First-principles data

Mg3HgTe4 (space group P-43m) was studied in AMSET without the carriers' screening of phonons (r²SCAN's bands fitted to HSE06's, with spin-orbit coupling), where its fraction of hole scattering due to polar phonons in the pure crystal at 900 K equals 93 %, its AMSET p-type PF_best/PF_worst at 900 K and the optimal doping for the best axis equals 1.0, its p-type PF_max (AMSET, best axis, 900 K) equals 9.2 μW/(cm K²), its electrical conductivity σ computed with AMSET for 10¹⁹ cm⁻³ hole doping at 900 K equals 8 S/cm and its μ_h (p = 10¹⁹ cm⁻³, 900 K, AMSET) equals 5 cm2/V·s.

Within AMSET without the carriers' screening of phonons (r²SCAN's bands fitted to HSE06's, with spin-orbit coupling), Zn2TeS (space group Cm) is found to have a fraction of hole scattering due to polar phonons in the pure crystal at 900 K of 88 %, an AMSET p-type PF_best/PF_worst at 900 K and the optimal doping for the best axis of 23.2, a p-type PF_max (AMSET, best axis, 900 K) of 33.1 μW/(cm K²), an electrical conductivity σ computed with AMSET for 10¹⁹ cm⁻³ hole doping at 900 K of 16 S/cm and a μ_h (p = 10¹⁹ cm⁻³, 900 K, AMSET) of 10 cm2/V·s.

Within AMSET without the carriers' screening of phonons (r²SCAN's bands fitted to HSE06's, with spin-orbit coupling), Mg1 S2 Zn1 (space group No. 115) is found to have a fraction of hole scattering due to polar phonons in the pure crystal at 900 K of 92 %, an AMSET p-type PF_best/PF_worst at 900 K and the optimal doping for the best axis of 1.4, a p-type PF_max (AMSET, best axis, 900 K) of 16.7 μW/(cm K²), an electrical conductivity σ computed with AMSET for 10¹⁹ cm⁻³ hole doping at 900 K of 4 S/cm and a μ_h (p = 10¹⁹ cm⁻³, 900 K, AMSET) of 3 cm2/V·s.

Within AMSET without the carriers' screening of phonons (r²SCAN's bands fitted to HSE06's, with spin-orbit coupling), Hg2 Mg1 S1 Se2 (space group No. 36) is found to have a fraction of hole scattering due to polar phonons in the pure crystal at 900 K of 96 %, an AMSET p-type PF_best/PF_worst at 900 K and the optimal doping for the best axis of 2.8, a p-type PF_max (AMSET, best axis, 900 K) of 10.6 μW/(cm K²), an electrical conductivity σ computed with AMSET for 10¹⁹ cm⁻³ hole doping at 900 K of 4 S/cm and a μ_h (p = 10¹⁹ cm⁻³, 900 K, AMSET) of 3 cm2/V·s.

Within AMSET without the carriers' screening of phonons (r²SCAN's bands fitted to HSE06's, with spin-orbit coupling), Mg2 S1 Se2 Zn1 (space group No. 36) is found to have a fraction of hole scattering due to polar phonons in the pure crystal at 900 K of 93 %, an AMSET p-type PF_best/PF_worst at 900 K and the optimal doping for the best axis of 1.4, a p-type PF_max (AMSET, best axis, 900 K) of 6.7 μW/(cm K²), an electrical conductivity σ computed with AMSET for 10¹⁹ cm⁻³ hole doping at 900 K of 4 S/cm and a μ_h (p = 10¹⁹ cm⁻³, 900 K, AMSET) of 2 cm2/V·s.

Within AMSET without the carriers' screening of phonons (r²SCAN's bands fitted to HSE06's, with spin-orbit coupling), Ba1 Cu2 Ge1 S4 (space group No. 152) is found to have a fraction of hole scattering due to polar phonons in the pure crystal at 900 K of 99 %, an AMSET p-type PF_best/PF_worst at 900 K and the optimal doping for the best axis of 1.7, a p-type PF_max (AMSET, best axis, 900 K) of 5.4 μW/(cm K²), an electrical conductivity σ computed with AMSET for 10¹⁹ cm⁻³ hole doping at 900 K of 5 S/cm and a μ_h (p = 10¹⁹ cm⁻³, 900 K, AMSET) of 3 cm2/V·s.

Within AMSET without the carriers' screening of phonons (r²SCAN's bands fitted to HSE06's, with spin-orbit coupling), lead selenohypodiphosphate (space group No. 14) is found to have a fraction of hole scattering due to polar phonons in the pure crystal at 900 K of 97 %, an AMSET p-type PF_best/PF_worst at 900 K and the optimal doping for the best axis of 1.5, a p-type PF_max (AMSET, best axis, 900 K) of 3.3 μW/(cm K²), an electrical conductivity σ computed with AMSET for 10¹⁹ cm⁻³ hole doping at 900 K of 1 S/cm and a μ_h (p = 10¹⁹ cm⁻³, 900 K, AMSET) of 1 cm2/V·s.

Within AMSET without the carriers' screening of phonons (r²SCAN's bands fitted to HSE06's, with spin-orbit coupling), cubic barium metastannate is found to have a fraction of hole scattering due to polar phonons in the pure crystal at 900 K of 98 %, an AMSET p-type PF_best/PF_worst at 900 K and the optimal doping for the best axis of 1.0, a p-type PF_max (AMSET, best axis, 900 K) of 6.3 μW/(cm K²), an electrical conductivity σ computed with AMSET for 10¹⁹ cm⁻³ hole doping at 900 K of 1 S/cm and a μ_h (p = 10¹⁹ cm⁻³, 900 K, AMSET) of 1 cm2/V·s.